Simulation summary

wurtzite-structure GaN containing 4.17 at.% beryllium and 4.17 at.% titanium relative to total cations, stress-free, one quasi-random Ga44Be2Ti2N48 cell / DFT (LDA) (remark: not checked against measurements) / a-axis length 3.144 Å / lattice constant c 5.115 Å
calcium and titanium co-doped zinc blende AlN, 25 at.% Ca and 25 at.% Ti on the cation sublattice, stress-free, one quasi-random Al24Ca12Ti12N48 cell / r2SCAN+rVV10 (remark: not checked against measurements) / a-axis length 4.631 Å